{"formula": "Ir3Rh3Pt2Al8 intermetallic", "sg": "No. 42", "case": "ordered Fmm2 structure with 43% unlike-atom pairs", "xc": "MS1", "remark": "doubtful: it includes the strain energy of another functional's geometry", "formation energy from the elements [eV/atom]": -1.1}
{"formula": "La5Bi4Sb (lanthanum bismuth antimonide)", "sg": "No. 71", "xc": "DFT (PBEsol)", "average DOS within approximately ±0.2 eV of the Fermi level [states/eV per atom]": 0.153}
{"formula": "MgLaNO", "sg": "Pca21", "xc": "SevenNet-0 (machine-learned potential)", "formation energy from the elements [eV/atom]": -2.0}
{"formula": "AlMo intermetallic", "sg": "No. 12", "xc": "r2SCAN meta-GGA", "average volume per atom [Å^3/atom]": 15}